Simulation summary

Q: What does LAK on r²SCAN geometries give for an O vacancy (charge +1; the missing O was bonded to 1 In and 2 Zn; nearest metals Zn at 1.9 Å, Zn at 2.0 Å, In at 2.7 Å, Ga at 3.6 Å and Zn at 3.6 Å) in amorphous InGaZnO4 (cooled at 270 K/ps) (remark: not checked against measurements; a learned potential made the glass; this form is never the stable one in HSE06)?
A: The root-mean-square width of the entire electron spin resonance spectrum arising from indium, gallium and hydrogen hyperfine interactions is 7.8 mT, the rms EPR linewidth ΔB_rms (whole pattern, In, Ga and H hyperfine structure, top-contributing nucleus left out) is 6.2 mT and the spin participation ratio (as a fraction of a cell of about 170 atoms) is 0.053.